Within DFT (r2SCAN), Sc2NiGe2 (space group C2/m) is found to have an average Bader charge of Sc of 1.52 e, an average Bader charge of Ni of -0.70 e and an average Bader charge of Ge of -1.17 e.
tetragonal Ba2Zn3InAl4 (space group P-4m2) was studied in DFT (r2SCAN), where its In 5p electron count per atom (filled states) equals 2.6, its mean energy of the filled indium 5p states measured from the Fermi level equals -2.99 eV, its Al 3p electron count per atom (filled states) equals 2.8 and its mean energy of the filled aluminum 3p states measured from the Fermi level equals -2.30 eV.
Within DFT (r2SCAN), tetragonal V5MoAl2 (space group I4/mmm) (remark: metallic, and in good metals electrons carry most of the heat) is found to have a K/G of 1.54, a longitudinal acoustic velocity of 6.99 km s⁻¹, a transverse sound velocity of 4.12 km s⁻¹, an average sound velocity of 4.57 km s⁻¹, a θ_D of 560 K and a minimum lattice thermal conductivity of 1.4 W/m-K.
hexagonal HfCo3Si2 (space group P6/mmm) was studied in DFT (r2SCAN), where its density of states at the Fermi level with spin-orbit coupling equals 0.43 per eV per atom and its cohesive energy E_c including the spin-orbit interaction equals 5.43 eV per atom.
MgIrSb (space group Pnma) was studied in DFT (r2SCAN), where its density of states at the Fermi energy equals 0.39 per eV per atom.
Within DFT (r2SCAN), monoclinic Pt2SnGe2 (space group C2/m) is found to have an elastic tensor component C46 of 2.7 GPa.
Within r²SCAN+rVV10, monoclinic CaCdI4 (space group C2/m) is found to have a conduction-band mass along the layers of 0.46 mₑ, an electron effective mass for density of states calculations of 1.2 mₑ, an effective density of states for electrons at T = 300 K of 3.4e+19 per cm³, a splitting between the lowest and second-lowest conduction bands of 1.54 eV, a m_h* of 1.5 mₑ and an in-plane hole mass of 3.6 mₑ.
monoclinic Ca2SnBi6 (space group C2/m) was studied in r²SCAN+rVV10, where its 3d-projected local density of states at the Fermi level per eV per calcium atom equals 0.26, its 5s-projected local density of states at the Fermi level per eV per tin atom equals 0.097, its 5p-projected local density of states at the Fermi level per eV per tin atom equals 0.27, its 6s-projected local density of states at the Fermi level per eV per bismuth atom equals 0.024 and its 6p-projected local density of states at the Fermi level per eV per bismuth atom equals 0.40.